Calculated properties

Compound, Symmetry, System, Theory, Remark, Result
Pd₅Ge, R32, -, DFT-HSE06, without LO-TO splitting, highest-frequency Γ mode without LO–TO splitting 225 cm^-1
Sc₆In₃PN₂, C2/m, -, PET-OMat-S (machine-learned potential), -, mean atomic volume 18.9 Å³ per atom
Al4P2AsSb, Pmm2, -, DFT-HSE06, -, formation energy -0.55 eV per atom
VMoF₆, R3̄, uniaxial strain ε = +0.75% along [112̄0], DFT-r2SCAN, -, lowest Γ-point phonon frequency excluding acoustic modes (imaginary reported as negative) 125.7 cm^-1
LaCu₂Pt₃, Cmmm, -, DFT-r2SCAN, -, formation energy -0.70 eV per atom
YNi₃Zn₂, Cmmm, -, DFT-HSE06, doubtful: it includes the strain energy of another functional's geometry, formation energy -0.36 eV per atom
SrCaO₂, P4/mmm, -, GW (G0W0@r2SCAN), -, theoretical lowest direct bandgap 5.612 eV
TiNbMoSi6, P2, -, MACE-MPA-0 (machine-learned potential), -, arithmetic mean of the Voigt and Reuss shear moduli 145.2 GPa; Young's modulus (Voigt–Reuss–Hill average) 356.5 GPa; Poisson's ratio from the Hill-averaged bulk and shear moduli 0.228; polycrystalline longitudinal sound velocity 8.809 km/s; transverse elastic wave velocity in the polycrystal 5.229 km/s; Debye temperature derived from elastic moduli 713.9 K
La₂Se₂HF, P6̄m2, -, SevenNet-l3i5 (machine-learned potential), -, arithmetic mean of the Voigt and Reuss shear moduli 38.99 GPa; Young's modulus (Voigt–Reuss–Hill average) 99.47 GPa; elastic stiffness coefficient c11 142.2 GPa; elastic stiffness coefficient c12 67.96 GPa; elastic stiffness coefficient c13 36.02 GPa; elastic stiffness coefficient c33 113.3 GPa
TaS₂, R3̄m, -0.8% (0001) biaxial strain, r2SCAN+D3(BJ), -, lowest Γ-point phonon frequency excluding acoustic modes (imaginary reported as negative) 228.1 cm^-1
BaSrAu₄Ag₂Zn₄, C2/m, at 1.5 GPa, DFT-r2SCAN, -, lattice parameter along the a axis 16.36 Å; length of lattice vector b 4.491 Å; cell length c 7.763 Å; crystallographic density D_x 9.848 g/cm^3; average nearest-neighbor distance 2.757 Å; shortest bond length from Au to its first coordination sphere 2.584 Å
HfGeSi2O8, Immm, -, DFT-PBEsol, -, transverse elastic wave velocity in the polycrystal 4.612 km/s; Debye temperature derived from elastic moduli 723.2 K
BaSrCa₂Zn₂Te₆, Amm2, -, r2SCAN+D3(BJ), -, formation energy -1.48 eV per atom
BAl₃P₃As, Pm, -, GW (G0W0@HSE06), -, theoretical E_gap 1.74 eV
AgCuAl₂O₄, P6̄m2, -1.2% (0001) biaxial strain, r2SCAN+rVV10, -, strain energy 3.753 meV per atom; avg. in-plane stress (+ = tension) -4.962 GPa
NbOI2, C2/m, -, r2SCAN+D3(BJ), doubtful, orientationally averaged effective hole mass (harmonic average) 1.713 mₑ
Sc₄HfNbCo₆, I4/mmm, -, DFT-r2SCAN, -, crystallographic density D_x 7.188 g/cm^3; average nearest-neighbor distance 2.681 Å; lattice parameter along the a axis 4.432 Å; cell length c 18.93 Å; mean bond length between the Nb site and its 8 nearest neighbours 2.651 Å
Cd4SnS3Se2, Imm2, -, MVS, -, density of states N(E) averaged over approximately E_F ± 0.2 eV 0.102 states/eV per atom
Sn2GeSi5, Pmm2, -, DFT-HSE06, -, formation energy 0.10 eV per atom
MnWB₄, Immm, -, MACE-MPA-0 (machine-learned potential), -, mean atomic volume 8.1 Å³ per atom
A15 Ta₃Si, Pm3̄n, -, r2SCAN+D3(BJ)-ATM+SOC, -, density of states N(E) averaged over approximately E_F ± 0.4 eV 0.870 states/eV per atom
Ti₃MoCu₂, P3̄m1, -, HISS, -, density of states N(E) averaged over approximately E_F ± 0.2 eV 0.885 states/eV per atom
NbIrAl₂, P4/mmm, -, PET-OMAD-S (machine-learned potential), -, formation energy -0.58 eV per atom
Sr3Ga2O6, I4/mmm, -, HISS, -, mean atomic volume 13.4 Å³ per atom
YNi₂Ga₂C, P4/mmm, -, DFT-r2SCAN, -, crystallographic density D_x 7.233 g/cm^3; average nearest-neighbor distance 2.234 Å; lattice parameter along the a axis 3.950 Å; cell length c 5.263 Å; mean bond length between the Ni site and its 2 nearest neighbours 1.975 Å
TaNiP, P6̄m2, -, PET-OMat-S (machine-learned potential), -, mean atomic volume 13.5 Å³ per atom
PbCd4SeTe4, I4/mmm, -, DFT-PBEsol, -, elastic stiffness coefficient c33 99.78 GPa; elastic stiffness coefficient c44 17.83 GPa; Poisson's ratio from the Hill-averaged bulk and shear moduli 0.314; polycrystalline longitudinal sound velocity 3.352 km/s; transverse elastic wave velocity in the polycrystal 1.747 km/s; Debye temperature derived from elastic moduli 193.5 K
Ti2AlO, P63/mmc, -, DFT-HSE06, -, density of states N(E) averaged over approximately E_F ± 0.2 eV 0.478 states/eV per atom
RbAuSeSO₈, P1, -, DD-RSH-CAM, -, theoretical E_gap 5.69 eV
HfSnO₄, Cmmm, -3% (001) biaxial strain, PET-OMAD-S (machine-learned potential), -, mean atomic volume 11.8 Å³ per atom
Be₅STe₄, R3m, -1% (101̄0) biaxial strain, DFT-HSE06, -, theoretical lowest direct bandgap 2.678 eV; strain energy 1.922 meV per atom; avg. in-plane stress (+ = tension) -1.510 GPa
LaAg₄In₂, I4/mmm, -, r2SCAN+SOC, -, formation energy -0.26 eV per atom